Calculated properties

| compound | space group | system | theory | remark | result |
|---|---|---|---|---|---|
| ordered Ge0.6875Si0.3125 | Cm, No. 8 | indium-for-germanium substitution (site 8 of 11), 1 in 33 | PET-MAD-S 1.6 (machine-learned potential) | - | substitution energy E_sub 0.64 eV |
| Mg2RhGa | P63/mmc | Al substituting for Ga, 1 in 8 | GAM | - | DOS within ~0.4 eV of EF 0.496 states/eV per atom |
| HfWO4 | I41md, No. 109 | - | DFT-PBEsol | - | C33 372.4 GPa; C44 90.23 GPa; polycrystalline Poisson's ratio ν (Hill average) 0.341; polycrystalline longitudinal sound velocity 6.109 km s⁻¹; S-wave velocity of the polycrystalline material 2.998 km s⁻¹; Debye temperature from elastic wave velocities 440.7 K |
| Y2Sc2CSb2(100) surface | I4/mmm, No. 139 | 11.1 Å film | DFT-PBEsol | - | DOS within ~0.2 eV of EF 0.922 states/eV per atom |
| AgAlSnSe4 | I-4, No. 82 | chlorine-for-selenium substitution, 1 in 20 | r2SCAN+D3(BJ)-ATM | - | net magnetic moment of the simulation cell (spin only) 1 μ_B; maximum local spin moment 0.211 μ_B |
| Fe3Co3Pt2Ni2 | P4mm, No. 99 | - | DFT (r2SCAN) | - | C13 187.6 GPa; C33 264.4 GPa; C44 147.3 GPa; maximum local spin moment 3.115 μ_B; polycrystalline Poisson's ratio ν (Hill average) 0.313; polycrystalline longitudinal sound velocity 5.367 km s⁻¹ |
| Sr3Mg3Sn2O | P1, No. 1 | - | DFT (r2SCAN) | - | formation energy from the elements -0.92 eV/atom |
| Bi2Sb4Se4Te5 | Cm, No. 8 | ultrathin sheet, 2 layers | PBEsol+D3(BJ) | doubtful | electron affinity 4.66 eV |
| Hf4MoPd3(110) surface | P4/mmm, No. 123 | 11.5 Å film | DFT-PBEsol | - | E_vac − EF 4.11 eV |
| BaMgAuGa2 | Imm2 | (010) surface, 11.4 Å film | MS-PBEl | - | E_vac − EF 3.26 eV |
| Sr2ZnSb2 | Ibam, No. 72 | tellurium-for-antimony substitution, 1 in 12 | hybrid DFT (HSE06) | - | substitution energy E_sub -0.53 eV |
| FeCoNiB3 | Cm, No. 8 | neutral boron vacancy defect (site 4 of 6), 36-atom cell, from the pure elements | DFT-PBEsol | - | formation energy 0.96 eV |
| NbWS2Se2 | Cm, No. 8 | arsenic-for-sulfur substitution (site 3 of 4), 1 in 8 | r2SCAN+D3(BJ) | - | a 25.92 Å; unit cell dimension b 3.328 Å; c-axis lattice parameter 5.761 Å; average of the 3 shortest interatomic distances from the doping site 2.542 Å; atomic volume change ΔΩ/Ω0 0.620 % |
| Sr2In2O5 | - | (100) slab, about 14 Å thick (on the ordered crystal's own axes), with Ca for the outermost Sr | hybrid DFT (HSE06) | - | ionization energy 5.16 eV |
| Cs2HfF4Cl2 | C2/m, No. 12 | sulfur-for-chlorine substitution, 1 in 8 | hybrid DFT (HSE06) | - | theoretical largest spacing between adjacent energy levels near the Fermi level 3.726 eV; theoretical gap between the highest occupied and lowest unoccupied levels 2.042 eV; net magnetic moment of the simulation cell (spin only) 1 μ_B; maximum local spin moment 0.720 μ_B |
| ordered Mg0.8Zn0.2In(101) surface | P4/mmm, No. 123 | 9.4 Å film | hybrid DFT (HSE06) | - | theoretical band-gap energy 0.00 eV |